Computed values

Within r²SCAN, the (311) surface of Mg2CuZn3 [P4332] is found to have a surface energy of 1.17 J/m2.
Within r²SCAN, a (11-21) slab of Fe12CN2 [P312, no. 149] is found to have a surface energy of 2.03 J/m2.
A (001) slab of CsLi3Ba3Pt3 [P4/nmm, no. 129] was studied in r2SCAN+rVV10, where its surface energy equals 0.13 J/m2.
A (130) slab of Ti3BO [Pmn21, no. 31] was studied in r²SCAN, where its surface energy equals 2.62 J/m2.
A (110) slab of Nb11WSi11B [Amm2, no. 38] was studied in r²SCAN, where its surface energy equals 1.67 J/m2.
Within r²SCAN, the (110) surface of Ag3TaO4 [I-43m] (remark: perhaps lowered by a distortion) is found to have a surface energy of 0.62 J/m2.
A (110) slab of ScZrOs2 [Fm-3m, no. 225] was studied in r²SCAN, where its surface energy equals 2.53 J/m2.
Within r²SCAN, a (01-12) slab of Ba8Zn9Al2Si35 [R3, no. 146] is found to have a surface energy of 0.85 J/m2.
Within r2SCAN+rVV10, a (100) slab of RbCd2AlTe4 [I-42m, no. 121] is found to have a surface energy of 0.24 J/m2.
Within r²SCAN, a (100) slab of VFeSn [F-43m, no. 216] is found to have a surface energy of 1.53 J/m2.
A (30-31) slab of Ta4PtZn2 [P6/mmm, no. 191] was studied in r²SCAN, where its surface energy equals 2.42 J/m2.
Within r2SCAN+rVV10, a (11-23) slab of WB2S4 [P-6m2, no. 187] is found to have a surface energy of 1.29 J/m2.
A (10-14) slab of Pb16HgZr15O48 [R3, no. 146] was studied in r²SCAN, where its surface energy equals 1.06 J/m2.
A (010) slab of CaRuO4 [Pbcn, no. 60] was studied in r2SCAN+rVV10, where its surface energy equals 0.86 J/m2.
A (110) slab of Mn6Pd7Ge5 [Imm2, no. 44] was studied in r²SCAN, where its surface energy equals 1.25 J/m2.
A (21-30) slab of AcCo2Al9 [P6/mmm, no. 191] (NM calculation) was studied in r²SCAN, where its surface energy equals 1.51 J/m2.